Pd4Se2Te3S3 in P1 / r2SCAN+rVV10 (remark: doubtful: it includes the strain energy of another functional's geometry) / energy relative to the composition-weighted average of Pd2SeS3 and Pd2SeTe3 in their P21 forms: 45.45 meV atom⁻¹